DFT results

crystal, symmetry, theory, remark, top zone-centre optical mode [1/cm]
Ni₇Co₂Fe₂Ti, P4̄m2, MACE-MPA-0 (machine-learned potential), without LO-TO splitting, 265